Formula	Symmetry	Case	observed	Functional	Remark	Ionization potential (IP) [eV]
PtPdSe4	No. 14	(001) surface plane, 8.9 Å thick film	-	HSE06@PBE	-	5.33
LaCuOSe	No. 129	(100) surface plane, 6.0 Å thick film	-	PBE	-	3.24
ZrSn2Se6	-	2D slab	-	HSE03	-	6.37
GaAlN2	-	(11-20)-oriented slab, roughly 8 Å in thickness, outermost Ga sites occupied by B	-	PBE	-	5.29
CdI2	R-3m	sheet, 3 layers	-	r²SCAN+rVV10	-	6.58
BiSbI6	R3	sheet, 1 layer	-	PBE+D3(BJ)	-	6.20
In2GaAlAs4	No. 8	(010) surface plane, 8.3 Å thick film	-	HSE06@PBE	-	5.39
MgZn3O4	No. 156	(11-20) surface plane, 6.5 Å thick film	-	PBEsol+D3(BJ)	-	6.00
SnGeO4	No. 65	(100) surface plane, 16.3 Å thick film	-	PBE	-	7.84
Hg2MgSTe2	Imm2	(100) surface, 6.7 Å film	-	HSE06	-	5.53
Si3Ge	No. 44	(010) surface plane, 6.4 Å slab, dangling bonds saturated with H	-	LDA	-	4.76
TiGe2O6	No. 5	(001) surface plane, 11.7 Å thick film	-	PBE	-	8.23
TiO2	-	(101) film, about 10 Å thick, with S for the outermost O	-	LDA	-	7.29
SnO	No. 57	2D slab, 1L	SnO (P4/nmm): ionisation energy 4.65 eV (film, p-type, measured in air, photoelectron spectroscopy in air)	HSE06@PBE	-	5.70
Mg2SnSiN4	No. 82	(100) surface plane, 4.7 Å thick film	-	HSE06@PBE	-	5.21
ZnSiN2	P3m1	(11-20) surface, 6.1 Å film	-	HSE06@PBE	-	6.40
Al2PAs	R3m	(11-20) surface, 13.8 Å film	-	HSE06@PBE	-	5.90
Na2LiF3	P-3m1	(10-10) surface, 11.0 Å film	-	WC	-	6.28
BaHfN2	No. 160	(11-20) surface plane, 9.1 Å thick film	-	PBEsol	-	2.93
NaNbO3	R3c	(11-20) surface, 10.8 Å film	-	PBE	-	6.52
Cd2I3Cl	No. 166	2D slab, 3-layer stack	-	r²SCAN+D3(BJ)	-	6.63
Sn3S2Se4	No. 8	2D slab, 2-layer stack	-	LDA	doubtful	5.96
zinc-blende AlSb	-	(110) surface plane, 6.6 Å thick film	ionisation energy 5.22 eV (single crystal, (110) face, 2e+17 carriers per cm³, 300 K, p-type, photoemission threshold)	PW91	-	4.83
LaNbO4	I41/a	(001) surface, 11.7 Å film	-	rev-vdW-DF2	-	7.09